{"compound": "the reaction CH2CH* + O* → C2H2* + OH* on Ir(111)", "method": "r²SCAN+rVV10//rev-vdW-DF2", "remark": "the same calculation in rev-vdW-DF2 missed its lab check", "activation energy relative to the separately adsorbed reactants [eV]": 1.35}
{"compound": "the reaction cyclo[C(C(CH)(CH3))CHCHC(CH3)CHCH]* + O* → cyclo[C(C(C)(CH3))CHCHC(CH3)CHCH]* + OH* on Ru(0001)", "method": "RPBE//rev-vdW-DF2", "activation energy relative to the separately adsorbed reactants [eV]": 1.48}
{"compound": "elementary step CH3C(O)2CHC(CH3)O* + O* → CH3C(O)2CHC(CH2)O* + OH* on Mo(110)", "method": "optB88-vdW//rev-vdW-DF2", "remark": "the same calculation in rev-vdW-DF2 missed its lab check; the barrier may be too low, as DFT didn't follow the whole path", "activation energy relative to the separately adsorbed reactants [eV]": 1.27}
{"compound": "elementary step WHF5* + H* → WF5* + H2* on W(110)", "method": "optB88-vdW//rev-vdW-DF2", "remark": "the same calculation in rev-vdW-DF2 missed its lab check; only an estimate, as no saddle converged", "activation energy relative to the separately adsorbed reactants [eV]": 0.61}
{"compound": "elementary step CH2NC(CH3)NC* + O* → CHNC(CH3)NC* + OH* on Rh(111)", "method": "r²SCAN+rVV10//rev-vdW-DF2", "remark": "the same calculation in rev-vdW-DF2 missed its lab check; the slab's lower magnetic state isn't used", "activation energy relative to the separately adsorbed reactants [eV]": 1.12}
{"compound": "reaction Al(CH3)2* + CuI* → Al(CH3)2I* + Cu* on Cu(111)", "method": "rev-vdW-DF2", "remark": "this method missed its lab check; the saddle is only one stage's, and another may be higher; DFT didn't follow the whole path", "activation energy relative to the separately adsorbed reactants [eV]": 0.02}
{"compound": "reaction Ti(N(CH3)2)2Cl* + AlH(CH3)2Cl* → Ti(N(CH3)2)2(CH3)Cl* + AlH(CH3)Cl* on Al-terminated Al3Ti(110)", "method": "r²SCAN+rVV10//rev-vdW-DF2", "remark": "the same calculation in rev-vdW-DF2 missed its lab check", "activation energy relative to the separately adsorbed reactants [eV]": 0.82}
{"compound": "reaction AlCl* + H* → Al* + HCl* on Al/Sc-terminated Al3Sc(111)", "method": "r²SCAN+rVV10//rev-vdW-DF2", "remark": "the same calculation in rev-vdW-DF2 missed its lab check; only an estimate, as no saddle converged; the top lies below the separated reactants or products", "activation energy relative to the separately adsorbed reactants [eV]": 1.88}